{"formula": "heterobilayer with GaSe-structured AlTe on top of polar α-In2Se3", "case": "1×1 on 1×1 cells, the polar layer strained to fit, as the polar layer's dipole switches from away from GaSe-type AlTe to toward it", "xc": "rev-vdW-DF2 with spin-orbit coupling", "remark": "not checked against measurements", "change in the conduction band offset (GaSe-type AlTe's edge minus the polar layer's) [eV]": -0.883, "change in the mean electrostatic potential at GaSe-type AlTe's atoms relative to the polar layer's [V]": 0.885}
{"formula": "diamond cubic Si", "sg": "Fd-3m", "case": "Pt on Si's site next to interstitial F, charge +1, Cs but nearly C3v symmetry, atom: the defect's F, with 1 Si as neighbours", "xc": "r²SCAN", "remark": "further local modes may be missing", "on-site force constant (stiffest axis, with all other atoms held) [eV/Å²]": 28.3, "on-site force constant (middle axis, with all other atoms held) [eV/Å²]": 1.12, "on-site force constant (softest axis, with all other atoms held) [eV/Å²]": 1.09}
{"formula": "amorphous SiO2 with 4.1 OH per nm²", "case": "reaction O-H* + MoO2Cl2 → O-MoO2Cl* + HCl at a full inhibitor layer of aniline (bound by aniline + OH* → C6H6N* + H2O; 3.4 per nm²), 1.45 nm² cell, gas at 10 Pa", "xc": "transition-state theory on rev-vdW-DF2//r²SCAN+rVV10", "remark": "not checked against measurements; one patch of a glass that a learned potential made; the slab has a lower form; with estimated vibrations", "Arrhenius activation energy of the reaction from the adsorbed state (400 °C) [eV]": 1.77, "log10 of the rate constant of the reaction from the adsorbed state in s⁻¹ (400 °C)": -0.9, "log10 of the reverse rate constant in s⁻¹ (400 °C)": 3.6, "log10 of the reaction probability per collision (400 °C)": -14.7}
{"formula": "gas-phase reaction GaEt3 → GaHEt2 + C2H4", "xc": "transition-state theory on ωB97M(2)//PBE0-D3(BJ)", "remark": "not checked against measurements", "log10 of the high-pressure rate constant in s⁻¹ (200 °C)": -3.6, "log10 of the high-pressure rate constant in s⁻¹ (300 °C)": -0.7, "log10 of the high-pressure rate constant in s⁻¹ (400 °C)": 1.4}
{"formula": "intermediate of the gas-phase oxidative addition Ru(PhEt) + H2 → RuH2(PhEt)", "case": "triplet, with both the old and the new bonds; PhEt: ethylbenzene", "xc": "ωB97X-D3(BJ)", "H-H distance (bond that the reaction breaks) [Å]": 0.88, "H-H Mayer bond order (bond that the reaction breaks)": 0.61, "Ru-H distance (shorter bond that the reaction forms) [Å]": 1.74, "Ru-H Mayer bond order (shorter bond that the reaction forms)": 0.38, "Ru-H distance (longer bond that the reaction forms) [Å]": 1.76, "Ru-H Mayer bond order (longer bond that the reaction forms)": 0.41}
{"formula": "Sn substituting for Ti at the (011) twin boundary in C54 TiSi2", "case": "0.88 solute atoms per nm², with a the shortest axis and c the longest", "xc": "GGA-PBEsol", "remark": "not checked against measurements", "segregation energy from the same sort of site in bulk TiSi2 (negative if bound) (most stable site) [eV]": -0.97}
{"formula": "the reaction TiI4* → TiI3* + I* on N/Ti-terminated TiN(100)", "xc": "harmonic transition-state theory on RPBE//rev-vdW-DF2", "remark": "an adsorbed state has a lower form, perhaps behind a barrier; DFT didn't follow the whole path", "log10 of the forward rate constant in s⁻¹ (200 °C)": 10.0, "log10 of the forward rate constant in s⁻¹ (300 °C)": 10.3, "log10 of the forward rate constant in s⁻¹ (400 °C)": 10.6}
{"formula": "added Bi atom in a-Si3N4", "case": "in charge state +1, E_F = (E_VBM + E_CBM)/2, averaged over the most favourable site per cell", "xc": "r²SCAN+rVV10 on r²SCAN geometries", "remark": "not checked against measurements; a learned potential made the glass; the guest binds to a flaw of the glass in some cells", "solution energy (against bulk Bi) [eV]": 3.34, "solution energy (against a free Bi atom) [eV]": 0.80}
{"formula": "amorphous InGaZnO4 with a low mass density of 5.24 g cm⁻³", "case": "Ga atom (bonded to 4 O; 3.41 Å from the defect) at interstitial H (charge -1; as a hydroxyl; nearest metals Zn at 2.5 Å, In at 2.7 Å, In at 2.7 Å, Zn at 3.1 Å and In at 3.3 Å)", "xc": "r²SCAN", "remark": "not checked against measurements; a learned potential made the glass; it may ionize in a larger cell; metals trap two of the electrons, and in HSE06 such forms are almost never as stable as charge +1; includes a lasting rearrangement of the glass; without the cell's charged background, about 0.2 eV higher per unit of positive charge; with the core hole its sign may differ", "initial-state Ga 1s binding-energy shift (relative to its element's mean in the defect-free film) [eV]": 0.13, "initial-state Ga 1s binding-energy shift (relative to the same atom without the defect) [eV]": 0.03}
{"formula": "AlHCl2 adsorbed on Mo(110)", "xc": "rev-vdW-DF2", "remark": "some starts fell apart, so it may be short-lived", "shortest bond from adsorbate Al to surface Mo [Å]": 2.56, "shortest bond from adsorbate Cl to surface Mo [Å]": 2.77, "shortest bond from adsorbate H to surface Mo [Å]": 1.91, "longest Al-Cl bond length within the adsorbate [Å]": 2.20, "Al-H bond length within the adsorbate [Å]": 1.74}
{"formula": "α-alumina", "case": "interstitial copper, most stable configuration of each charge state", "xc": "HSE", "remark": "not checked against measurements", "relaxation volume (charge +2, Fermi level at the valence band top) [Å³]": 12.0, "relaxation volume (charge +2, Fermi level at the conduction band bottom) [Å³]": 28.4}
{"formula": "rhombohedral ScRh3Si7", "sg": "R-3c, No. 167", "case": "at the r2SCAN equilibrium geometry", "xc": "r²SCAN + Boltzmann transport with a constant mean free path", "remark": "not checked against measurements", "transverse orbital magnetoresistance Δρ/ρ (averaged over three axes, with field times mean free path at 100 T nm) [%]": 1.2, "transverse orbital magnetoresistance Δρ/ρ (averaged over three axes, with field times mean free path at 1000 T nm) [%]": 63, "longitudinal orbital magnetoresistance Δρ/ρ (averaged over three axes, with field times mean free path at 100 T nm) [%]": 0.54, "longitudinal orbital magnetoresistance Δρ/ρ (averaged over three axes, with field times mean free path at 1000 T nm) [%]": 17}
{"formula": "the product complex of the gas-phase reaction Si(CH3)3(NHSi(CH3)3) + Si(OH)(OSiH3)3 → Si(OH)(CH3)3 + Si(CH3)3(NHSi(OSiH3)3)", "case": "singlet; second reactant: a molecular model of a lone silanol; surface modeled: silica", "xc": "ωB97X-D3(BJ)", "entropy at 298 K and 1 bar relative to the separated reactants [J/(mol K)]": -218.3, "total Hirshfeld charge on the first reactant's atoms [e]": 0.14}
{"formula": "CsCl-type IrAl", "case": "at the r2SCAN equilibrium geometry", "xc": "HSE06 + Boltzmann transport with a constant mean free path", "remark": "not checked against measurements", "transverse orbital magnetoresistance Δρ/ρ (averaged over three axes, with field times mean free path at 100 T nm) [%]": 1.4, "transverse orbital magnetoresistance Δρ/ρ (averaged over three axes, with field times mean free path at 1000 T nm) [%]": 45, "longitudinal orbital magnetoresistance Δρ/ρ (averaged over three axes, with field times mean free path at 100 T nm) [%]": 0.16, "longitudinal orbital magnetoresistance Δρ/ρ (averaged over three axes, with field times mean free path at 1000 T nm) [%]": 2.5}
{"formula": "CsCl-type RhAl(110) / about 10 Å of melt-quenched TiN / CsCl-type RhAl(110) junction", "case": "ensemble mean of 3 small samples, stack listed upward from the bottom, close-packed rows parallel", "xc": "r²SCAN + Landauer transport", "remark": "this method missed its lab check on sharp joins of pure metals; a learned potential made the glass", "specific resistance [fΩ m²]": 11.1}
{"formula": "gas-phase dissociation RhMe3 → RhMe2 + CH3", "xc": "CCSD(T)//ωB97X-D3(BJ)", "remark": "not checked against measurements", "bond dissociation energy at 0 K [eV]": 2.55}